DFT results

We ran Boltzmann equation in r²SCAN+U on WMo(BO3)2 [R-3] (temperature: 300, grain: 20) and found that its r2SCAN+U BTE mode-averaged phonon linewidth normalized by frequency at 300 K is 0.60 % and its coherence fraction κ_C/κ_L at 300 K (r2SCAN+U, BTE) is 0.77 %.